Ca2Al3Si4 (Cmc21, no. 36) by r2SCAN → net magnetic moment μ 0.00 μB per atom
KPd3Si2 (Imma, no. 74) by r2SCAN → net magnetic moment μ 0.00 μB per atom
Be7NbO9F (P2, no. 3) by r2SCAN → net magnetic moment μ 0.00 μB per atom
Cu4HfS3 (P-43m, no. 215) by HSE06 → net magnetic moment μ 0.00 μB per atom
Th2Pd3Ge4 (Cmcm, no. 63) by r2SCAN → net magnetic moment μ 0.00 μB per atom
HgWO4 (mercuric tungstate) (I41/amd, no. 141) by HSE06 → net magnetic moment μ 0.00 μB per atom
SnP2Se6 (Fdd2) by r²SCAN+rVV10 → net magnetic moment μ 0.00 μB per atom
Ca3GeO (P-62c, no. 190) by r2SCAN → net magnetic moment μ 0.00 μB per atom
CaGaGe (P63/mmc, no. 194) by PBEsol → net magnetic moment μ 0.00 μB per atom
lepidocrocite-type vanadium(III) oxide hydroxide (Cmc21, no. 36) by r²SCAN+D4 → net magnetic moment μ 0.00 μB per atom
NaGaTe2 (I4/mcm, no. 140) by HSE06+D3 → net magnetic moment μ 0.00 μB per atom
K4P2S6 (C2/m, no. 12) by r2SCAN → net magnetic moment μ 0.00 μB per atom
Cs2Cd2BiSb (Pmm2, no. 25) by r²SCAN+rVV10 → net magnetic moment μ 0.00 μB per atom
Li4LaAsI4 (I4/mmm, no. 139) by r²SCAN+rVV10 → net magnetic moment μ 0.00 μB per atom
ordered PbHf0.5Ti0.5O3 (P4mm, no. 99) by r2SCAN → net magnetic moment μ 0.00 μB per atom
Ba2BiPaO6 (P21/c, no. 14) by HSE06 → net magnetic moment μ 0.00 μB per atom
TiBe5 (P6/mmm, no. 191) by r2SCAN → net magnetic moment μ 0.00 μB per atom
K2O (P-62m) by r2SCAN → net magnetic moment μ 0.00 μB per atom
AlB3O6 (aluminium metaborate) (Iba2, no. 45) by r²SCAN+rVV10 → net magnetic moment μ 0.00 μB per atom
TlPbTeI (Ama2, no. 40) by r²SCAN+rVV10 → net magnetic moment μ 0.00 μB per atom
DyMg5CuAg3 (P4mm, no. 99) by r2SCAN (remark: 4f moments left out) → net magnetic moment μ 0.00 μB per atom
Cs3Ta3O6(BO3)2 (P31m, no. 157) by r²SCAN+rVV10 → net magnetic moment μ 0.00 μB per atom
BiNbO4 (bismuth orthoniobate) (C2/c, no. 15) by HSE06 → net magnetic moment μ 0.00 μB per atom
2H-LiNbS2 by rev-vdW-DF2 → net magnetic moment μ 0.00 μB per atom